We ran r²SCAN on r²SCAN+rVV10 geometries on a surface Hf atom (bonded to 6 O, and to N of the adsorbate; 1.8 Å below the adsorbate-free surface's top heavy atom) beside intact adsorbed benzotriazole on hydroxylated m-HfO2(-111) with terminal and bridging OH coverages of 2.3 and 2.3 nm⁻² (coverage 0.76 per nm²) and found that its Bader charge of Hf (ground state) is 2.66 e and its Bader charge of Hf (with the core hole, counting its charge) is 2.80 e.
We ran r2SCAN on a nearest-neighbor V_{O}–Al_{Zr} pair in ordered Hf0.5Zr0.5O2 (Pc) (polar orthorhombic phase, Hf and Zr in alternate (001) planes, charge +1, on the O site with 2 Zr at 2.04 to 2.16 Å and 1 Hf at 2.13 Å, atom: Hf with 6 O at 2.01 to 2.15 Å, 2.3 Å from the defect) and found that its Bader charge of Hf (ground state) is 2.62 e and its change in the Bader charge of Hf (from the perfect crystal) is -0.04 e.
We ran r2SCAN on a nearest-neighbor O_{i}–Hf_{Si} pair in α-quartz silica (P3221) (charge -2, atom: Hf with 5 O at 1.96 to 2.07 Å, part of the defect) and found that its Bader charge of Hf (ground state) is 2.63 e.
We ran r2SCAN on the V_{O} defect in hafnium silicate (I41/amd) (charge 0, atom: Hf with 7 O at 2.10 to 2.25 Å, 2.1 Å from the defect) (remark: the vacancy's electrons may be shared out unevenly) and found that its Bader charge of Hf (ground state) is 2.64 e and its change in the Bader charge of Hf (from the perfect crystal) is -0.10 e.